oxidation of the Al–N bond in the AlN cluster model Al(OH)<sub>2</sub>(H<sub>2</sub>O)-NH<sub>2</sub> by H<sub>2</sub>O<sub>2</sub> in aqueous solution, microsolvated by 3 additional H2O, c(etchant) = 1 mol/L, oxidation in multiple steps; DLPNO-CCSD(T)/CBS//B3LYP-D4 plus ωB97M-V/SMD solvation (remark: this method missed its lab check; the metal has fewer neighbors than in many solids, so may react far more easily than its film; the metal may hold too few waters; ωB97M-V's barriers on metals are below measured ones); ΔG‡(25 °C, largest rise from reactants or any earlier minimum) 152.7 kJ mol⁻¹; log10 of the pseudo-first-order Eyring rate constant per bond in s⁻¹ at 25 °C and 1 mol/L etchant -14.0
ferroelectric TaLiO<sub>3</sub> (#161), phosphorus at the oxygen position, dopant-favourable growth limit, (Δμ_P, Δμ_O) = (-0.2, -3.63) eV with respect to the elements; r2SCAN with HSE06 band edges (remark: an unsure finite-size correction; not checked against measurements); ΔH<sub>f</sub> (E<sub>F</sub> = E<sub>VBM</sub> + E<sub>g</sub>/2) -0.37 eV
formation of SiN(CH<sub>3</sub>)<sub>2</sub>* and an adsorbed bromine atom from SiBrN(CH<sub>3</sub>)<sub>2</sub>* on silicon-terminated C49-type TiSi<sub>2</sub>(021) (Miller indices for a < c < b); rev-vdW-DF2; d<sub>TS</sub>(Si-Br), breaking bond 2.66 Å; magnitude of the TS imaginary frequency with the slab atoms held fixed 43 cm⁻¹; net atomic Bader charges summed over the adsorbate in the transition state -0.32 e; ΔE<sub>ZPE</sub>‡ for the forward reaction -0.04 eV
aqueous oxidation of the Si-Si bond of SiH<sub>2</sub>F-SiH<sub>3</sub> (a silicon cluster model) by H<sub>2</sub>O<sub>2</sub> with F⁻, 3 extra waters included explicitly, relative to the preassociated etchant at 1 M, multistep oxidation path; PBE0-D3(BJ)/SMD//B3LYP-D4 (remark: this method missed its lab check; the change with temperature is unreliable); log10 of the pseudo-first-order Eyring rate constant per bond in s⁻¹ at 80 °C and 1 mol/L preassociated etchant 5.7
the aqueous cleavage of the Nb-N bond of NbO(OH)2-NHNbO(OH)2 (a cluster model of the oxidised surface of a nitride of Nb) by F⁻, 3 further explicit waters, etchant at 1 mol/L, a path on which the metal first binds the new group; r2SCAN-D4/SMD//B3LYP-D4 (remark: this method missed its lab check; the change with temperature is unreliable; the metal has fewer neighbors than in many solids, so may react far more easily than its film; the metal may hold too few waters; ωB97M-V's barriers on metals are below measured ones; forms with a further bridge, which can be much lower, were left out); log10 of the pseudo-first-order Eyring rate constant per bond in s⁻¹ at 80 °C and 1 mol/L etchant 9.0
the intermediate in the aqueous cleavage of the Hf-O bond of Hf(OH)F2-OHf(OH)3 (a cluster model of HfO2) by F⁻, 3 further explicit waters, etchant at 1 mol/L, a path on which the metal first binds the new group; at this point: with the bond whole and a new group other than water on the metal; ωB97M-V/SMD//B3LYP-D4; Wiberg bond order between the central Hf and the leaving O 0.46; intrinsic atomic orbital (IAO) charge on the Hf center 1.81 e; leaving O atom charge (IAO) -0.83 e
monoclinic (P21/c) ZrO2 with N on 1.56% of the anion sites and H on 1.56% of the anion sites, stress-free, Zr32O62NH cell; r2SCAN meta-GGA; direction-averaged clamped-strain static permittivity 20.0; smallest principal component of the clamped static dielectric tensor 16.8; intermediate principal static dielectric constant at constant strain 20.9; highest principal component of the static clamped-strain permittivity 22.2
w-AlN, mercury at the aluminum position, charge 0, spin 1/2, about C3v symmetry, nucleus: Al with 4 N at 1.87 to 1.89 Å, 1.89 Å from the atom with the most spin, mean of 3 alike; HSE06 hybrid DFT (remark: the isotropic part lacks core polarization); ²⁷Al isotropic hyperfine coupling constant -20.5 MHz; axial part b of the aluminum-27 hyperfine interaction (A∥ = A<sub>iso</sub> + 2b) 0.64 MHz
aqueous Si(OH)F<sub>2</sub>-GeH<sub>3</sub> + HF reaction (Si–Ge cleavage, SiGe cluster model), with 3 extra explicit water molecules and 1 M etchant, via an associative route; B3LYP-D4/C-PCM (remark: this method missed its lab check; ωB97M-V's barriers for Ge and SiGe are far above those from measured etch rates); Gibbs energy change at 25 °C on going from the structure at the foot of the ωB97M-V barrier to the one at its top 92.5 kJ mol⁻¹
N on O's site near the interface of amorphous Al2O3 on amorphous InGaZnO4, 1.4 Å into the amorphous Al2O3 from interface 2, at a site bonded to 3 Al; HSE06 hybrid DFT (remark: one site in one model; a metastable level; not converged with the cell's size; this method missed its lab check); ε(+2/+1) − E<sub>VBM</sub>, a-InGaZnO<sub>4</sub> 1.22 eV; trap level (+2/+1) below E<sub>C</sub> of a-InGaZnO<sub>4</sub> 1.41 eV; ε(+2/+1) − E<sub>VBM</sub>, a-Al<sub>2</sub>O<sub>3</sub> 1.03 eV; trap level (+2/+1) below E<sub>C</sub> of a-Al<sub>2</sub>O<sub>3</sub> 4.40 eV
ZrSiO4 (I41/amd), N on O's site next to P on Si's site, charge -1, spin 1/2, about C1 symmetry, nucleus: O with 1 Si at 1.61 Å and 2 Zr at 2.19 to 2.20 Å, 2.2 Å from the atom with the most spin; r2SCAN on HSE06 geometries (remark: this charge is never the stable one; the sign means little, as η is near 1); electric quadrupole interaction constant eQV_zz/h of O-17 -2.53 MHz
uncovered rutile SnO<sub>2</sub>(110) slab, band of the Sn-O stretch of O bonded to Mo and two Sn (3 modes per cell) at the reacting site after the step MoO2Cl2 → MoO2Cl* + Cl*, in-plane cell area of 1.3 nm²; DFT (PBEsol) (remark: such values missed their lab check in r2SCAN+rVV10; the product may have lower forms; less sure, as it couples to atoms that were held); intensity-weighted centroid of the harmonic frequencies 471 cm⁻¹
F on O's site in amorphous InGaZnO4 (cooled at 270 K/ps), at an O site originally bonded to Ga at 1.80 Å, In at 2.16 Å, In at 2.17 Å, Fermi level at the conduction band minimum, against ½F2 and ½O2; HISS (remark: a learned potential made the glass; not checked against measurements; one site in one model; includes a lasting rearrangement of the glass); formation energy of the defect in the +1 charge state -0.29 eV
NiSi2 (Fm-3m), Sb on Ni's site, rich limits set by the pure elements or spontaneous vacancies, ignoring other compounds; optB86b-vdW on r2SCAN geometries (remark: not checked against measurements); solution energy of Sb under Ni-rich conditions, relative to bulk Sb 5.28 eV; solution energy of Sb under Si-rich conditions, relative to bulk Sb 4.29 eV
gaseous Hf(OMe)4(NCMe), name: (acetonitrile)tetramethoxohafnium; binary-encounter-Bethe (BEB) theory on G0W0 levels//ωB97X-D3(BJ) (remark: not checked against measurements); σ<sub>ion</sub> (total, electron impact, 10 eV) 0.250 Å²; σ<sub>ion</sub> (total, electron impact, 12 eV) 1.78 Å²; σ<sub>ion</sub> (total, electron impact, 15 eV) 4.49 Å²; σ<sub>ion</sub> (total, electron impact, 20 eV) 11.2 Å²; σ<sub>ion</sub> (total, electron impact, 30 eV) 21.0 Å²; σ<sub>ion</sub> (total, electron impact, 50 eV) 29.6 Å²
the reaction N2H4* → NH2NH* + H* on Mo(110) precovered with 12.5 CO per nm², 1.12 nm² cell; harmonic transition-state theory on optB88-vdW//rev-vdW-DF2 (remark: the same calculation in rev-vdW-DF2 missed its lab check on clean surfaces' barriers; any barrier to entering the layer is left out); base-10 logarithm of the reaction probability per incident gas molecule at 300 °C, if not blocked by the layer -3.9
TiC (#225), Rh<sub>i</sub> diffusion; r2SCAN meta-GGA (remark: not checked against measurements); activation energy for migration in three dimensions 1.75 eV; formation energy of the highest transition state for Rh migration, referenced to bulk Rh 8.64 eV; ΔE (true interstitial − most stable form, on a host atom's site) 1.58 eV; activation energy for migration as a true interstitial, with no stop on a host atom's site 0.55 eV
anatase TiO<sub>2</sub> (#141), cobalt at the titanium position, charge 0, spin 1/2, about C2v symmetry, nucleus: Ti with 6 O at 1.92 to 2.00 Å, 3.03 Å from the atom with the most spin, mean of 2 alike; PBEsol on HSE06 geometries (remark: a lower, rearranged state exists); N↑ − N↓ in the atom's Voronoi cell 0.001 electrons
amorphous Ga<sub>2</sub>O<sub>3</sub>, Ga atom (bonded to 4 O; 3.06 Å from the defect) at an O vacancy (charge +2; the missing O was bonded to 4 Ga; nearest metals Ga at 2.0 Å, Ga at 2.1 Å, Ga at 2.5 Å, Ga at 2.7 Å and Ga at 3.1 Å); HSE06 on r2SCAN geometries (remark: such values missed their lab check; a learned potential made the glass); quadrupole interaction constant C_Q of the ⁷¹Ga nucleus 8.7 MHz
clean (111) facet of bixbyite-structured Y<sub>2</sub>O<sub>3</sub>, O atom (in CHO2; bonded to C, and to 2 Y of the surface) of reacted HCOOH (split into CHO2 (on Y) and H (on O)), surface coverage 0.52 nm⁻²; r2SCAN ΔSCF on r2SCAN+rVV10 geometries (remark: not checked against measurements; other products may be lower); O 1s BE shift (reference: O attached to C in HCOOH vapor) -1.82 eV; O 1s BE shift, initial-state part (reference: O bonded to C in gas-phase HCOOH) 0.10 eV; final-state effect on the O 1s core-electron binding energy shift from O bonded to C in gaseous HCOOH -1.92 eV
β-Si<sub>3</sub>N<sub>4</sub>, technetium at the silicon position, charge 0, spin 1/2, about Cs symmetry, nucleus: Si with 4 N at 1.71 to 1.75 Å, 3.01 Å from the atom with the most spin, mean of 2 alike; HSE06 hybrid DFT (remark: the isotropic part lacks core polarization); ²⁹Si HFC A<sub>xx</sub> (principal value of smallest magnitude) 0.53 MHz; middle principal silicon-29 HFC value by magnitude 2.14 MHz; largest-magnitude principal component of A(²⁹Si) 2.95 MHz
4H-SiC, ruthenium at the silicon position, 4H, Si(h) site, q = +1, S = 1/2; DFT (PBEsol) (remark: rough, as its electronic state depends on the k-points; the force constants are rough; sensitive to a small gap between the defect's levels); Ru self-force constant along the softest principal axis 19.2 eV/Å²; intermediate principal value of the onsite force-constant tensor Φ<sub>ii</sub> of the ruthenium atom 20.4 eV/Å²; largest eigenvalue of the on-site force-constant matrix of Ru 27.7 eV/Å²
clean (-111)-oriented monoclinic ZrO<sub>2</sub> surface, surface Zr atom (bonded to 6 O, and to Cl of the adsorbate; 1.3 Å below the adsorbate-free surface's top heavy atom; one of 3 alike) beside reacted SOCl2 (split into ClOS (on O and Zr) and Cl (on Zr)), surface coverage 0.75 nm⁻²; r2SCAN on r2SCAN+rVV10 geometries (remark: other products may be lower); Zr Bader charge (ground state) 2.63 e; final-state Bader charge of Zr, including the core-hole charge 2.66 e; spread of the Zr 3d5/2 initial-state shifts across like atoms (highest minus lowest) 0.40 eV
antiferrodistortive TiSrO<sub>3</sub>, vanadium at the titanium position, charge -1, spin 1, about C1 symmetry, nucleus: Ti with 6 O at 1.84 to 2.04 Å, 3.85 Å from the atom with the most spin; HSE06 hybrid DFT (remark: hardly checked against measurements for such a metal; some of the distortion may be the host's own); smallest-magnitude principal value of the ⁴⁷Ti hyperfine tensor 0.99 MHz; ⁴⁷Ti hyperfine matrix eigenvalue with the second-largest absolute value 1.31 MHz; ⁴⁷Ti hyperfine matrix eigenvalue with the largest absolute value 1.36 MHz; a<sub>iso</sub>^core(⁴⁷Ti) 0.74 MHz
amorphous In-Ga-Zn oxide (In:Ga:Zn = 3:1:2), O atom (bonded to 3 In and 1 Zn; 3.29 Å from the defect) at interstitial H (charge -1; as H on metal; nearest metals Zn at 1.6 Å, Zn at 1.8 Å, Zn at 3.0 Å, Zn at 3.6 Å and Ga at 3.7 Å); r2SCAN meta-GGA (remark: such values missed their lab check; a learned potential made the glass; usually not the lowest form at this charge; includes a lasting rearrangement of the glass); nuclear quadrupole coupling constant C_Q of ¹⁷O -1.33 MHz; quadrupole asymmetry parameter η 0.66
gaseous RuCp(allyl), name: (allyl)(cyclopentadienyl)ruthenium; binary-encounter-Bethe (BEB) theory on G0W0 levels//ωB97X-D3(BJ) (remark: not checked against measurements); σ<sub>max</sub> (total electron-impact ionization) 28.6 Å²; incident electron energy at maximum ionization cross section 70 eV
Ni2Al3 (P-3m1), Ca migration by the vacancy mechanism, on Ni's site, paired with a vacancy of Ni; r2SCAN meta-GGA (remark: this method missed its lab check; an upper bound); E<sub>a</sub> for diffusion at constant c<sub>v</sub> 0.87 eV
La-for-Mo substitution in a freestanding 2H-phase MoTe<sub>2</sub> monolayer; r2SCAN+rVV10 (remark: not checked against measurements); formation energy when neutral (from double-hcp La and bcc Mo) -0.21 eV
monoclinic HfO<sub>2</sub>, silicon-fluorine pair (Si<sub>Hf</sub>–F<sub>O</sub>), charge 0, spin 1/2, on the O site with 3 Hf at a mean 2.08 Å, about C1 symmetry, nucleus: O with 3 Hf at 2.09 to 2.16 Å, 2.49 Å from the atom with the most spin; r2SCAN on HSE06 geometries (remark: the sign means little, as η is near 1); electric quadrupole interaction constant eQV_zz/h of O-17 0.37 MHz
non-crystalline In-Zn oxide of metal composition In:Zn = 5:1, O atom (bonded to 3 In and 1 Zn at 2.03 to 2.24 Å), pristine, quenched model 7; r2SCAN with semicore states (remark: such values missed their lab check; a learned potential made the glass); nuclear quadrupole coupling constant C_Q of ¹⁷O 2.78 MHz
CH<sub>3</sub>C* on Ir(100); r2SCAN+rVV10//rev-vdW-DF2 (remark: the same calculation in rev-vdW-DF2 missed its lab check); formation energy referenced to gas-phase CH<sub>4</sub> and H<sub>2</sub> 0.63 eV
Au (Fm-3m), free-standing 5 nm thick (111) film, 21 atomic layers, 300 K, current along [1-21]; r2SCAN meta-GGA (remark: not checked against measurements); Sharvin conductance per unit width with E<sub>F</sub> shifted by -0.2 eV 52.0 G₀/nm; Sharvin conductance per unit width with E<sub>F</sub> shifted by -0.1 eV 52.8 G₀/nm; Sharvin conductance per unit width with E<sub>F</sub> shifted by +0.1 eV 54.0 G₀/nm; Sharvin conductance per unit width with E<sub>F</sub> shifted by +0.2 eV 54.4 G₀/nm